| Crystal | Symmetry | System | Method | Result |
|---|---|---|---|---|
| bixbyite In2O3 | Ia-3 | Pd on In's site, on the 8a site with 6 O neighbours at a mean 2.18 Å | DFT-r2SCAN | nearest-neighbour Pd–O distance, charge state +1 2.03 Å; Δr(Pd) from the lattice site, q = +1 0.00 Å; nearest-neighbour Pd–O distance, charge state 0 2.06 Å; Δr(Pd) from the lattice site, q = 0 0.00 Å |
| A-La₂O₃ | - | interstitial Pd atom | DD-RSH-CAM | nearest-neighbour Pd–O distance, charge state +4 2.04 Å; nearest-neighbour Pd–O distance, charge state +2 2.02 Å; nearest-neighbour Pd–O distance, charge state +1 2.29 Å; nearest-neighbour Pd–O distance, charge state 0 2.09 Å |
| ZrO2 | P42/nmc | Pd on Zr's site | DFT-HSE06 | nearest-neighbour Pd–O distance, charge state +6 1.88 Å; Δr(Pd) from the lattice site, q = +6 0.79 Å; nearest-neighbour Pd–O distance, charge state +2 1.92 Å; Δr(Pd) from the lattice site, q = +2 0.28 Å; nearest-neighbour Pd–O distance, charge state 0 1.97 Å; Δr(Pd) from the lattice site, q = 0 0.42 Å |